Calculated properties

diamond cubic Si (No. 227), substitutional Sn dopant next to a substitutional N dopant, charge 0, spin 1/2, about C3v symmetry, nucleus: Si with 4 Si at 2.35 to 2.36 Å, 7.78 Å from the atom with the most spin, mean of 3 alike
functional: PBEsol on HSE06 geometries
net spin within the atom's Voronoi cell: 0.007 electrons

4H-SiC, Ni-for-Si substitution, 4H polytype, charge -1, spin 3/2, on the hexagonal site of Si, about C3v symmetry, nucleus: Si with 4 C at 1.85 to 1.90 Å, 3.08 Å from the atom with the most spin, mean of 3 alike
functional: DD-PBE0 on HSE06 geometries
net spin within the atom's Voronoi cell: 0.016 electrons